Computed values

According to r2SCAN, a (100) film of Co2Ge (about 7 Å thick, with Pt for the outermost Co) has a net magnetization of 0.81 μB per atom. At the PBEsol level, the (100) surface of LaMn2GeSi (space group I4mm) (8.0 Å film) shows a net magnetization of 0.85 μB per atom. According to HSE06, SrPbZnReO6 (space group I-4, no. 82) has a net magnetization of 0.10 μB per atom. At the HSE06 level, a (001) film of Pd2Ni (about 12 Å thick ({110} on the underlying cubic axes), with Cu for the outermost Pd) shows a net magnetization of 0.43 μB per atom. According to MVS, the (0001) surface plane of TiPt2Al4 (space group R-3m, no. 166) (film thickness 13.8 Å) has a net magnetization of 0.13 μB per atom. At the HSE06 level, the (0 0 1) surface plane of Fe3Si4 (space group C2/m, no. 12) (film thickness 4.4 Å) shows a net magnetization of 0.76 μB per atom. At the HSE06 level, the (101) surface of ScVAu4 (space group P4/mmm) (12.8 Å film) shows a net magnetization of 0.47 μB per atom. According to HSE06, the (1 1 0) surface plane of AgMnBr3 (space group C2/m, no. 12) (film thickness 11.5 Å) has a net magnetization of 1.00 μB per atom. At the HSE06 level, the (1 0 0) surface plane of Sc2Mn2CSi2 (space group I4/mmm, no. 139) (film thickness 3.8 Å) shows a net magnetization of 1.14 μB per atom. At the PBEsol level, the (1 1 0) surface plane of VRhSb (space group F-43m, no. 216) (film thickness 4.2 Å) shows a net magnetization of 0.34 μB per atom. According to HSE06, the (10-10) surface plane of Co2NiGa3 (space group P-3m1, no. 164) (film thickness 7.0 Å) has a net magnetization of 0.52 μB per atom. At the PBEsol level, the (100) surface of CaFeO2Cl (space group C2/m) (4.7 Å film) (remark: not the ground state) shows a net magnetization of 0.70 μB per atom.